N-phase NaNbO₃, hole transport by HSE06 + SOC -> Seebeck coefficient at room temperature and a carrier concentration of 1e+18 cm⁻³ 814 μV/K, Seebeck coefficient at room temperature and a carrier concentration of 1e+19 cm⁻³ 615 μV/K, Seebeck coefficient at room temperature and a carrier concentration of 1e+20 cm⁻³ 417 μV/K, Seebeck coefficient at room temperature and a carrier concentration of 1e+21 cm⁻³ 221 μV/K
tetragonal CsAuBr₃ perovskite (I4/mmm, #139), hole transport by HSE06 + SOC -> Seebeck coefficient at room temperature and a carrier concentration of 1e+18 cm⁻³ 453 μV/K, Seebeck coefficient at room temperature and a carrier concentration of 1e+19 cm⁻³ 260 μV/K, Seebeck coefficient at room temperature and a carrier concentration of 1e+20 cm⁻³ 101 μV/K, Seebeck coefficient at room temperature and a carrier concentration of 1e+21 cm⁻³ 27 μV/K
Sn₆SiO₈ (P6₃mc, #186), hole transport by r²SCAN + SOC -> Seebeck coefficient at room temperature and a carrier concentration of 1e+18 cm⁻³ 736 μV/K, Seebeck coefficient at room temperature and a carrier concentration of 1e+19 cm⁻³ 538 μV/K, Seebeck coefficient at room temperature and a carrier concentration of 1e+20 cm⁻³ 339 μV/K, Seebeck coefficient at room temperature and a carrier concentration of 1e+21 cm⁻³ 134 μV/K
BiZnInS₄ (Imma, #74), conduction electrons by r²SCAN + SOC (remark: The undoped crystal's own electrons and holes change the coefficient by 10 μV/K or more up to 10¹⁸ per cm³ at 900 K, and the second set's often at heavier doping and lower temperature too. Those values hang on the gap, and on giving electrons and holes the same relaxation time. r2SCAN usually makes a gap too narrow. HSE06 gives these bands a gap of 1.20 eV) -> Seebeck coefficient at room temperature and a carrier concentration of 1e+18 cm⁻³ -317 μV/K, Seebeck coefficient at room temperature and a carrier concentration of 1e+19 cm⁻³ -137 μV/K, Seebeck coefficient at room temperature and a carrier concentration of 1e+20 cm⁻³ -43 μV/K